{"formula": "Zr2SnS2Se4", "sg": "P3m1", "xc": "r2SCAN+D3(BJ)", "lowest optical phonon at the zone centre (negative if imaginary) [cm⁻¹]": 20.46}
{"formula": "CdSe (cadmium(II) selenide)", "sg": "R3m", "case": "-1% [1-100] uniaxial strain", "xc": "Stillinger-Weber (force field)", "lowest optical phonon at the zone centre (negative if imaginary) [cm⁻¹]": 40.99}
{"formula": "SrB2SiO6", "sg": "R-3", "xc": "DFT (PBEsol)", "remark": "without LO-TO splitting", "top optical phonon [cm-1]": 1248}
{"formula": "half-Heusler NbIrGe", "sg": "F-43m", "xc": "DFT (PBEsol)", "remark": "doubtful", "static permittivity": 30.3}
{"formula": "MgCdSn2P4 (magnesium cadmium tin phosphide)", "sg": "I-4", "xc": "r2SCAN meta-GGA", "hole mass (harmonic mean over directions) [m_e]": 0.266, "highest zone-centre vibration of the computed cell [cm⁻¹]": 362.8, "energy of mixing from CdSnP2 and MgSnP2 in the I-42d structure [meV/atom]": -0.684}
{"formula": "InAl3N4 (indium aluminum nitride)", "sg": "P3m1", "case": "+3% [0001] uniaxial strain", "xc": "r2SCAN meta-GGA", "energy relative to the unstrained cell [meV/atom]": 10.69, "uniaxial stress, positive in tension [GPa]": 10.09}
{"formula": "YScPt", "sg": "P4/nmm", "xc": "DFT (PBEsol)", "remark": "doubtful: the cell is unstable against strain in DFT", "elastic constant C11 [GPa]": 92.36, "elastic constant C12 [GPa]": 84.58, "elastic constant C13 [GPa]": 77.30, "elastic constant C33 [GPa]": 144.1, "elastic constant C44 [GPa]": -21.14}
{"formula": "HfAgNiAl intermetallic", "sg": "P63mc", "xc": "AM05", "density of states within about 0.2 eV of the Fermi level [states/eV per atom]": 0.580}
{"formula": "PdGe2 (palladium germanide)", "sg": "Pnnm", "xc": "HSE06 hybrid DFT", "calculated band gap [eV]": 0.00}
{"formula": "Mg2CdBN3", "sg": "P63/mmc", "xc": "HSE06 hybrid DFT", "calculated smallest direct gap [eV]": 0.731}
{"formula": "Ti4Co3Cu intermetallic", "sg": "Pmmm", "xc": "r2SCAN meta-GGA", "remark": "doubtful", "net moment [μB/atom]": 0.22}
{"formula": "Mo2TaNbC4 (molybdenum tantalum niobium carbide)", "sg": "Pmmm", "xc": "BEEF-vdW", "density of states within about 0.2 eV of the Fermi level [states/eV per atom]": 0.499}
{"formula": "Ti2Nb2C3N", "sg": "Cmmm", "xc": "PET-MAD-S 1.6 (machine-learned potential)", "volume [Å³/atom]": 10.7}
{"formula": "LuAlO3 (lutetium orthoaluminate)", "sg": "P21/m", "xc": "HSE06 hybrid DFT", "density [g/cm³]": 6.407, "mean distance to the nearest neighbour [Å]": 1.877, "lattice constant a [Å]": 5.325, "lattice constant b [Å]": 3.420, "lattice constant c [Å]": 7.516, "β of the conventional cell [°]": 108.8, "experiment": "LuAlO3 (perovskite, Pnma): density 8.3 g/cm³ (single crystal, Ce-activated)"}
{"formula": "CsKGaCl5", "sg": "Imm2", "xc": "DFT (PBEsol)", "volume [Å³/atom]": 31.3}
{"formula": "CsHS (cesium bisulfide)", "sg": "P21/m", "case": "(010) plane strained biaxially by +1%", "xc": "HLE17", "calculated band gap [eV]": 4.49}
{"formula": "Sr2CoCu intermetallic", "sg": "R3m", "xc": "DFT (PBEsol)", "bulk modulus [GPa]": 27}
{"formula": "BeHg2Zn2S5 (beryllium mercury zinc sulfide)", "sg": "R3m", "xc": "DFT (PBEsol)", "remark": "without LO-TO splitting", "top optical phonon [cm-1]": 604}
{"formula": "Ta2NbC3 (tantalum niobium carbide)", "sg": "Amm2", "xc": "HISS", "calculated band gap [eV]": 0.00}
{"formula": "TaNb2Al intermetallic", "sg": "P4/mmm", "xc": "r2SCAN+SOC", "energy of formation [eV/atom]": -0.20}
{"formula": "Ba2CaPbSe4 (barium calcium lead selenide)", "sg": "P2/m", "xc": "DFT-LDA", "energy of formation [eV/atom]": -1.66}
{"formula": "CsK3NaH5 (cesium potassium sodium hydride)", "sg": "Cm", "xc": "HSE06 hybrid DFT", "calculated band gap [eV]": 3.73}
{"formula": "TiNb2Si2C5", "sg": "P3m1", "case": "on the lattice of ZrNb2Si2C5", "xc": "SevenNet-0 (machine-learned potential)", "lowest optical phonon at the zone centre (negative if imaginary) [cm⁻¹]": 64.91}
{"formula": "PbSnSSe", "sg": "R3m", "case": "at 2 GPa", "xc": "r2SCAN meta-GGA", "volume [Å³/atom]": 26.1}